DFT results

rev-vdW-DF2 run on MoF6(ads) → MoF5(ads) + F(ads) on MoSi2(112) (tetragonal, Si termination, Mo precoverage 19.4 nm⁻²), lateral cell area: 1.24 nm² (remark: this method missed its lab check on clean surfaces' barriers; an adsorbed state may be short-lived; further bonds break past the saddle) finished: energy barrier for the surface reaction from the adsorbed initial state = 0.06 eV
optB88-vdW//rev-vdW-DF2 run on the reaction CH3CH2OH* → CH3CH2O* + H* on Ir(111) precovered with 7.8 CO per nm², 1.03 nm² cell (remark: the same calculation in rev-vdW-DF2 missed its lab check on clean surfaces' barriers; the layer rearranges into a higher form than its reference, and a lower one may exist) finished: energy barrier for the surface reaction from the adsorbed initial state = 0.80 eV, Ea of the reverse step, with the products adsorbed apart as the reference = 0.59 eV, transition-state energy relative to that on the clean surface, both referenced to the gas phase = 0.25 eV
rev-vdW-DF2 run on CH3CH2I(ads) → CH2CH2I(ads) + H(ads) on Mo(110) at an O precoverage of 10.7 nm⁻², lateral cell area: 1.12 nm² (remark: this method missed its lab check on clean surfaces' barriers; the layer has a lower arrangement that the search missed; the barrier may be too high, as the path starts above the reactants' lowest state; the layer rearranges into a higher form than its reference, and a lower one may exist; further bonds break past the saddle) finished: energy barrier for the surface reaction from the adsorbed initial state = 1.18 eV
r2SCAN+rVV10//rev-vdW-DF2 run on the reaction NiCp(NO)* → Ni(cyclo[CCHCHCHCH])(NO)* + H* on Al/Ni-terminated NiAl(110) precovered with 10.7 H per nm², 0.94 nm² cell (remark: the same calculation in rev-vdW-DF2 missed its lab check on clean surfaces' barriers; the layer rearranges into a higher form than its reference, and a lower one may exist; the barrier may be too high, as the path starts above the reactants' lowest state) finished: energy barrier for the surface reaction from the adsorbed initial state = 2.18 eV
optB88-vdW//rev-vdW-DF2 run on elementary step CH2NH* → CH2N* + H* on the Al/Cu-terminated θ-CuAl2(101) surface (remark: the same calculation in rev-vdW-DF2 missed its lab check) finished: energy barrier for the surface reaction from the adsorbed initial state = 1.24 eV, ETS relative to the gas-phase reactant = -0.47 eV
RPBE//rev-vdW-DF2 run on the reaction Al(CH3)3* → Al(CH3)2* + CH3* on Al-terminated Al3Ti(110) precovered with 15.0 F per nm², 1.4 nm² cell (remark: the surface itself rearranges; the layer has a lower arrangement that the search missed; the saddle has no imaginary mode on a rigid slab; may include a further rebuilding of the surface; the saddle is mainly another motion than the bond's breaking) finished: energy barrier for the surface reaction from the adsorbed initial state = 1.00 eV
RPBE//rev-vdW-DF2 run on the reaction CoCp(CO)2* → Co(CO)2* + (Cp)* on Co/Si-terminated CoSi(100) precovered with 6.4 Cl per nm², 1.56 nm² cell (remark: the surface itself rearranges; the layer rearranges into a higher form than its reference, and a lower one may exist; DFT didn't follow the whole path; the reactant is unbound in this method, so this means little) finished: energy barrier for the surface reaction from the adsorbed initial state = 1.72 eV
RPBE//rev-vdW-DF2 run on Si3H8(ads) → SiH3SiH2SiH2(ads) + H(ads) on Si-terminated CoSi2(111), CH2CHCH2-precovered at 6.3 nm⁻², lateral cell area: 1.12 nm² (remark: the surface itself rearranges; the barrier may be too high, as the path starts above the reactants' lowest state; the layer rearranges into a higher form than its reference, and a lower one may exist; the search may have missed a lower arrangement of the layer; a lower path may have been missed; only an estimate, as no saddle converged; the reactant is unbound in this method, so this means little; the top lies below the separated reactants or products) finished: energy barrier for the surface reaction from the adsorbed initial state = 1.83 eV
RPBE//rev-vdW-DF2 run on the reaction RuCl2(CO)3* → RuCl(CO)3* + Cl* on Ru(0001) precovered with 7.9 NH per nm², 1.02 nm² cell (remark: the layer rearranges into a higher form than its reference, and a lower one may exist; the barrier may be too high, as the path starts above the reactants' lowest state) finished: energy barrier for the surface reaction from the adsorbed initial state = 0.50 eV
r2SCAN+rVV10//rev-vdW-DF2 run on SiH3Cl* → SiH2Cl* + H* on F-precovered, Si-terminated Mo3Si(110) (17.7 F/nm²), lateral cell area: 1.35 nm² (remark: the same calculation in rev-vdW-DF2 missed its lab check on clean surfaces' barriers; the surface itself rearranges; the layer rearranges into a higher form than its reference, and a lower one may exist) finished: energy barrier for the surface reaction from the adsorbed initial state = 3.31 eV, Ea of the reverse step, with the products adsorbed apart as the reference = 1.54 eV, ETS relative to the gas-phase reactant = 3.03 eV
optB88-vdW//rev-vdW-DF2 run on CHCHCCHC* → CHCHCCH* + C* on Rh(100) (remark: the same calculation in rev-vdW-DF2 missed its lab check) finished: energy barrier for the surface reaction from the adsorbed initial state = 1.14 eV
optB88-vdW//rev-vdW-DF2 run on Ni(CH2CHCH2)2* → Ni(CH2CHCH2)* + CH2CHCH2* step on a mixed Ni/Si-terminated NiSi(111) slab carrying 5.2 co-adsorbed Cl per nm², lateral cell area: 1.16 nm² (remark: the same calculation in rev-vdW-DF2 missed its lab check on clean surfaces' barriers; the layer rearranges into a higher form than its reference, and a lower one may exist; the search may have missed a lower arrangement of the layer) finished: energy barrier for the surface reaction from the adsorbed initial state = 0.10 eV, ETS relative to the gas-phase reactant = -1.60 eV
r2SCAN+rVV10//rev-vdW-DF2 run on reaction iPr-amd* → CH3CH(CH3)NC(CH3)NC(CH3)CH3* + H* on Al-terminated Ni2Al3(10-11), iPr-amd: N,N'-diisopropylacetamidinate (remark: the same calculation in rev-vdW-DF2 missed its lab check) finished: energy barrier for the surface reaction from the adsorbed initial state = 1.09 eV
r2SCAN+rVV10//rev-vdW-DF2 run on COH* dissociation to CO* + H* at the (111) surface of platinum (remark: the same calculation in rev-vdW-DF2 missed its lab check) finished: energy barrier for the surface reaction from the adsorbed initial state = 1.00 eV
optB88-vdW//rev-vdW-DF2 run on the reaction AlCpI* → Al(Cp)* + I* on Al-terminated D023-ZrAl3(110) (remark: the same calculation in rev-vdW-DF2 missed its lab check) finished: energy barrier for the surface reaction from the adsorbed initial state = 0.01 eV
r2SCAN+rVV10//rev-vdW-DF2 run on RuCl(CO)2(ads) → RuCl(CO)(ads) + CO(ads) on mixed-terminated (Al/Ru) RuAl(110) (remark: the same calculation in rev-vdW-DF2 missed its lab check; the slab's lower magnetic state isn't used) finished: energy barrier for the surface reaction from the adsorbed initial state = 0.14 eV
optB88-vdW//rev-vdW-DF2 run on reaction Ti(N(CH3)2)2Cl2* → Ti(N(CH3)2)Cl2* + N(CH3)2* on Si-terminated C54-TiSi2(111) precovered with 5.1 I per nm², lateral cell area: 1.36 nm² (remark: the same calculation in rev-vdW-DF2 missed its lab check on clean surfaces' barriers; the surface itself rearranges; only an estimate, as no saddle converged) finished: energy barrier for the surface reaction from the adsorbed initial state = 0.91 eV